Computed values

* pristine TiN(100), reaction [CH3O]* + Mo(NtBu)2(NMe2)2 → NMe2* + [CH3O]Mo(NtBu)2(NMe2) (Mo(NtBu)2(NMe2)2 = bis(tert-butylimido)bis(dimethylamido)molybdenum) at a full inhibitor layer of trimethoxy(propyl)silane (bound by Si(nPr)(OMe)3 → SiC5H13O2* + CH3O*; 1.7 per nm²), lateral cell area: 1.78 nm²: r²SCAN+rVV10 (remark: an unconfirmed saddle) Bader charge of the reacting Ti atom at the transition state 1.91 e, Bader charge of the reacting O atom at the transition state -1.20 e, Bader charge of the reacting Mo atom at the transition state 2.32 e, Bader charge of the reacting N atom at the transition state -1.16 e
* bare C54 TiSi2(001) surface, reaction C4H7O* → C3H7* + CO* at a full inhibitor layer of butanal (bound by butanal → C4H7O* + H*; 3.8 per nm²), lateral cell area: 1.57 nm²: r²SCAN+rVV10 (remark: the slab has a lower form) Bader charge of the reacting Ti atom at the transition state 1.49 e
* hydroxylated anatase TiO2(001) with 4.7 terminal OH/nm², reaction (O)2TiCl2* + H2O → (O)2TiCl(OH)* + HCl (co-reactant's ligand exchange; following O-H* + TiCl4 → O-TiCl3* + HCl and then O-H* + O-TiCl3* → (O)2TiCl2* + HCl; the grafted Ti is bonded to two O of the surface), 1.28 nm² slab cell: r²SCAN+rVV10 Bader charge of the reacting Ti atom at the transition state 2.24 e, Bader charge of the reacting Cl atom at the transition state -0.67 e, Bader charge of the reacting O atom at the transition state -1.23 e, Bader charge of the reacting H atom at the transition state 0.59 e